Ba$_{2}$Au$_{6}$AgZn (C2/m), (010) face, 13.8 Å film / HSE06 / density of states within about 0.2 eV of the Fermi level 0.264 states/eV per atom
TaCoNiSi3 (R3m), In substituting for Si (next to 3 Co and 1 Ni), 1 in 12 / HSE06 / substitution energy 2.41 eV
Ag$_{3}$NO$_{3}$Se (R3c), point defect Pt$_{\mathrm{Ag}}$, 1 in 12 / rev-vdW-DF2 (remark: doubtful: it includes the strain energy of another functional's geometry) / substitution energy 1.45 eV
LiLa$_{2}$TaO$_{6}$ (R$\bar{3}$), (11$\bar{2}$0) face, 5.7 Å film / HISS+SOC (remark: doubtful: it includes the strain energy of another functional's geometry) / surface energy 1.08 J/m2
YAgS$_{2}$, (001) film, about 12 Å thick (on the ordered crystal's own axes), with Se for the outermost S / HISS / electron affinity 3.40 eV
InB2P2As (P3m1) / PET-OMAD-S (machine-learned potential) / lowest optical phonon at the zone centre (negative if imaginary) 60.59 cm⁻¹
PtPd$_{4}$Ni$_{4}$ (I4/mmm) / PBEsol+DMFT / largest lasting moment of a d shell in the paramagnet 0.530 μB / largest instantaneous moment of a d shell 1.056 μB / mass enhancement of the quasiparticles 2.123
eta-AuSn$_{4}$ (Ccce), (001) face, 6.5 Å film / r2SCAN / surface energy 0.43 J/m2